crystal & symmetry & system & theory & remark & result \\
\hline
CdRh7 & Fm-3m, #225 & - & DFT (PBEsol) & - & frequency of the lowest Γ-point optical mode (negative values denote imaginary frequencies) 88.66 cm⁻¹ \\
ordered Rb0.5K0.5P3 & I422, #97 & - & MACE-MPA-0 (machine-learned potential) & - & frequency of the lowest Γ-point optical mode (negative values denote imaginary frequencies) -97.51 cm⁻¹ \\
FeRhCaAsP & Imm2, #44 & - & PET-OMat-S (machine-learned potential) & - & frequency of the lowest Γ-point optical mode (negative values denote imaginary frequencies) 130.3 cm⁻¹ \\
PbRu2Y3 & P4/mmm, #123 & - & DFT (PBEsol) & - & frequency of the lowest Γ-point optical mode (negative values denote imaginary frequencies) 49.16 cm⁻¹ \\
TiIrCoCu & F-43m & - & DFT (PBEsol) & - & frequency of the lowest Γ-point optical mode (negative values denote imaginary frequencies) 155.2 cm⁻¹ \\
cubic ScN & - & (001) biaxial strain, ε = +1% & MACE-MPA-0 (machine-learned potential) & - & frequency of the lowest Γ-point optical mode (negative values denote imaginary frequencies) 261.4 cm⁻¹ \\
B6As5Sb & Pm, #6 & - & DFT (PBEsol) & - & frequency of the lowest Γ-point optical mode (negative values denote imaginary frequencies) 103.1 cm⁻¹ \\
LaCsS2 & R-3m, #166 & - & DFT (PBEsol) & - & frequency of the lowest Γ-point optical mode (negative values denote imaginary frequencies) 56.39 cm⁻¹; orientationally averaged electronic relative permittivity εr,∞ 4.967; mean long-wavelength refractive index 2.229; birefringence (ne − no) -0.190 \\
WNb11 & Immm, #71 & - & DFT (PBEsol) & - & frequency of the lowest Γ-point optical mode (negative values denote imaginary frequencies) 100.6 cm⁻¹ \\
B4P2AsSb & P3m1, #156 & - & DFT (PBEsol) & - & frequency of the lowest Γ-point optical mode (negative values denote imaginary frequencies) 94.81 cm⁻¹ \\
Sn4Pd2Ni & Cm, #8 & - & MACE-MPA-0 (machine-learned potential) & - & frequency of the lowest Γ-point optical mode (negative values denote imaginary frequencies) 69.22 cm⁻¹ \\
BiAg2SrBaSb & Imm2, #44 & - & SevenNet-0 (machine-learned potential) & - & frequency of the lowest Γ-point optical mode (negative values denote imaginary frequencies) 30.82 cm⁻¹ \\
Bi2FeTa6 & P-62m, #189 & - & MACE-MPA-0 (machine-learned potential) & - & frequency of the lowest Γ-point optical mode (negative values denote imaginary frequencies) 36.46 cm⁻¹ \\
Ti2ZrCaO7 & C2, #5 & - & rigid-ion Morse (force field) & doubtful: it relaxed to a cell whose proportions differ from the given one's by over 8% & frequency of the lowest Γ-point optical mode (negative values denote imaginary frequencies) -55.40 cm⁻¹ \\
ordered Cd0.2Hg0.8Se0.4Te0.6 & I-4m2, #119 & - & SG4 & - & frequency of the lowest Γ-point optical mode (negative values denote imaginary frequencies) 17.55 cm⁻¹ \\
CoTiGe & P63/mmc, #194 & - & DFT (PBEsol) & - & frequency of the lowest Γ-point optical mode (negative values denote imaginary frequencies) 62.53 cm⁻¹ \\
AlCsSe2 & C2/c, #15 & - & SOGGA & - & frequency of the lowest Γ-point optical mode (negative values denote imaginary frequencies) 31.40 cm⁻¹ \\
NbCoNi2Al4 & P4/mmm & - & PET-OMat-S (machine-learned potential) & - & frequency of the lowest Γ-point optical mode (negative values denote imaginary frequencies) 94.42 cm⁻¹ \\
RuNb3Hf2N6 & Amm2, #38 & - & SevenNet-0 (machine-learned potential) & - & frequency of the lowest Γ-point optical mode (negative values denote imaginary frequencies) -79.47 cm⁻¹ \\
FeLiF6 & R-3, #148 & - & DFT (PBEsol) & - & frequency of the lowest Γ-point optical mode (negative values denote imaginary frequencies) 41.27 cm⁻¹ \\
NiBa2O2F2 & I4/mmm, #139 & - & SevenNet-l3i5 (machine-learned potential) & - & frequency of the lowest Γ-point optical mode (negative values denote imaginary frequencies) 83.83 cm⁻¹ \\
TaZn3 & P-6m2 & - & PET-OMat-S (machine-learned potential) & - & frequency of the lowest Γ-point optical mode (negative values denote imaginary frequencies) 58.50 cm⁻¹ \\
Hf4MgN5 & Immm, #71 & - & PET-MAD-S 1.6 (machine-learned potential) & - & frequency of the lowest Γ-point optical mode (negative values denote imaginary frequencies) 102.3 cm⁻¹ \\
Ga2La & P6/mmm, #191 & -3.6% biaxial strain parallel to (11-20), zero out-of-plane strain & DFT (PBEsol) & - & frequency of the lowest Γ-point optical mode (negative values denote imaginary frequencies) 60.85 cm⁻¹ \\
RuAlTa & Pmma, #51 & - & DFT (PBEsol) & - & frequency of the lowest Γ-point optical mode (negative values denote imaginary frequencies) 70.90 cm⁻¹ \\
Cu2SO3 & P21/c, #14 & - & SevenNet-0 (machine-learned potential) & - & frequency of the lowest Γ-point optical mode (negative values denote imaginary frequencies) 49.77 cm⁻¹ \\
PbSr2O4 & P21/c, #14 & - & MACE-MPA-0 (machine-learned potential) & - & frequency of the lowest Γ-point optical mode (negative values denote imaginary frequencies) -82.05 cm⁻¹ \\
Sn2NiBa & Cmcm, #63 & - & SevenNet-l3i5 (machine-learned potential) & - & frequency of the lowest Γ-point optical mode (negative values denote imaginary frequencies) 39.35 cm⁻¹ \\
Rb4KNaBi2 & P-6m2 & - & PET-OMAD-S (machine-learned potential) & - & frequency of the lowest Γ-point optical mode (negative values denote imaginary frequencies) 28.76 cm⁻¹ \\
CH3N3O2S & P-1, #2 & under 1.5 GPa pressure & rVV10 & - & frequency of the lowest Γ-point optical mode (negative values denote imaginary frequencies) 53.44 cm⁻¹ \\
Cu2CeSi2 & I4/mmm, #139 & under 8 GPa pressure & MACE-MPA-0 (machine-learned potential) & - & frequency of the lowest Γ-point optical mode (negative values denote imaginary frequencies) 91.58 cm⁻¹ \\
ZrB2C & R-3m, #166 & - & DFT (r2SCAN) & - & frequency of the lowest Γ-point optical mode (negative values denote imaginary frequencies) -80.78 cm⁻¹ \\